First-principles data

- FeSi-type RuSi (space group P213, #198): DFT (PBE) (remark: doubtful: the gap is so narrow that the bands may be inverted) direction-averaged hole mass m_h (harmonic mean) 1.411 m₀
- MgZnO2 (space group P3m1), +1% biaxial strain in the (0001) plane: DFT (PBEsol) lattice constant a 3.300 Å, lattice parameter c 5.068 Å, density 4.228 g/cm3, mean nearest-neighbour distance 1.981 Å, shortest Mg–neighbor distance in the first coordination shell 1.973 Å, longest Mg–neighbour distance in the first coordination sphere 1.995 Å